Calculated properties

| formula | symmetry | system | method | remark | ΔE_sub [eV] |
|---|---|---|---|---|---|
| orthorhombic Pt3AgCu8 | Pmmm | Fe atom occupying a Pt lattice site (Fe_{Pt}) (next to 12 Cu), substituted fraction x = 1/12 | PET-OMat-S (machine-learned potential) | - | 1.30 |
| monoclinic Ba2SnBi2 | Cc | Sr atom occupying a Ba lattice site (Sr_{Ba}) (7-fold site), substituted fraction x = 1/12 | r²SCAN+SOC | doubtful: it includes the strain energy of another functional's geometry | 0.31 |
| tetragonal Ag2CuPSe4 | I-4 | Si atom occupying a P lattice site (Si_{P}), substituted fraction x = 1/5 | GGA-PBEsol | - | -1.01 |
| tetragonal Hf2Ge | I4/mcm | Ga atom occupying a Ge lattice site (Ga_{Ge}), substituted fraction x = 1/8 | PET-OMAD-S (machine-learned potential) | - | 0.72 |
| CsRb2Ag3Bi2 | R-3m | Pt substituting for Ag, 1 in 12 | HSE | - | 0.57 |
| 6H-BaFeO3 | P6_3/mmc | Ca atom occupying a Ba lattice site (Ca_{Ba}) (site 2 of 2), substituted fraction x = 1/6 | r²SCAN+rVV10 | doubtful: it includes the strain energy of another functional's geometry | 0.62 |
| 15R-ZnS | R3m | Te substituting for S (site 1 of 5), 1 in 15 | rev-vdW-DF2 | doubtful: it includes the strain energy of another functional's geometry | 1.39 |
| trigonal Yb2CN2O2 | P-3m1 | S atom occupying a N lattice site (S_{N}), substituted fraction x = 1/8 | rVV10 | doubtful: it includes the strain energy of another functional's geometry | 4.03 |